Simulation summary

When O(i)^{0} in TaC (tantalum carbide) (I4/mmm) (under -1.6% of biaxial strain in the (001) plane, 32-atom cell) is calculated with DFT (PBEsol), the density of states within about 0.4 eV of the Fermi level is 0.292 states/eV per atom.
We ran DFT (LDA) on Ni(Ag) (next to 12 Ag) in LiAg7 (Fm-3m) (1 in 28) and found that its density of states within about 0.4 eV of the Fermi level is 0.314 states/eV per atom.
When Ti2MoIrSi4 (Pm) is calculated with DFT (PBE) (remark: doubtful: the average over energy may be far from the value at the Fermi level itself, and can even change the other way), the density of states within about 0.4 eV of the Fermi level is 0.636 states/eV per atom.
We ran DFT (PBE) on O(N) in Ti2CN (R-3m) (25% O) and found that its density of states within about 0.4 eV of the Fermi level is 0.344 states/eV per atom.
When NbMoN2 (P3m1) is calculated with DFT (LDA), the density of states within about 0.4 eV of the Fermi level is 0.334 states/eV per atom.
When Pb(Cu) in SrCuP (P63/mmc) (1 in 8) is calculated with PW91, the density of states within about 0.4 eV of the Fermi level is 0.191 states/eV per atom.
We ran DFT (PBEsol) on Zr3NbN4 (Cmmm) and found that its density of states within about 0.4 eV of the Fermi level is 0.361 states/eV per atom.
We ran DFT (LDA) on Hg2STe (R3m) and found that its density of states within about 0.4 eV of the Fermi level is 0.097 states/eV per atom.
We ran DFT (PBE) on Zn substituting for Al in PtCuAl4 (I422) (1 in 16) and found that its density of states within about 0.4 eV of the Fermi level is 0.374 states/eV per atom.
We ran optB88-vdW on Li(Cu) in AlCu (P-6m2) (1 in 18) (remark: doubtful) and found that its density of states within about 0.4 eV of the Fermi level is 0.226 states/eV per atom.
We ran DFT (r2SCAN) on a neutral S-on-Ge antisite (next to 2 S and 4 Se) in a sheet of Ge2TeSSe2 (36-atom cell) and found that its density of states within about 0.4 eV of the Fermi level is 0.271 states/eV per atom.
When a neutral Si vacancy (site 1 of 2) in MoSiC2 (P3m1) (32-atom cell) is calculated with rev-vdW-DF2, the density of states within about 0.4 eV of the Fermi level is 0.464 states/eV per atom.
When N(C) in Si4GeC3 (P-43m) (1 in 12) is calculated with PBEsol+D3(BJ), the density of states within about 0.4 eV of the Fermi level is 0.069 states/eV per atom.
When the (11-20) surface of δ-AuSn (P63/mmc) (4.3 Å film) is calculated with DFT (LDA), the density of states within about 0.4 eV of the Fermi level is 0.430 states/eV per atom.
When v(C)^{0} in Si3C (P-4m2) (32-atom cell) is calculated with DFT (r2SCAN), the density of states within about 0.4 eV of the Fermi level is 0.177 states/eV per atom.
We ran vdW-DF on TaNbC2 (P4/mmm) and found that its density of states within about 0.4 eV of the Fermi level is 0.341 states/eV per atom.